1. alpha-quartz silica, strained +4.5% in shear between [1-100] and [0001]: non-SCC DFTB (tight binding) energy relative to the unstrained cell 3.961 meV/atom, shear stress 2.335 GPa
2. CaGa2O6Ti (space group R3): MS-PBEl formation energy -2.4 eV/atom
3. MgO3Zn2 (space group P-3m1): PBEsol+D3(BJ) formation energy -2.0 eV/atom
4. CaCuGe (space group P6_3/mmc): hybrid DFT (HSE06) density of states within about 0.2 eV of the Fermi level 0.662 states/eV per atom
5. AsAu2S4Zn (space group I-42m): hybrid DFT (HSE06) density of states within about 0.2 eV of the Fermi level 0.277 states/eV per atom
6. D022-MgAl3 (space group I4/mmm): HISS calculated band gap 0.0 eV
7. CaCu2Zn3 (space group P6/mmm): DFT (r2SCAN) phonon-limited resistivity at 300 K 9 μΩ cm
8. Ag4AuSn (space group C2): MS-B86bl formation energy -0.1 eV/atom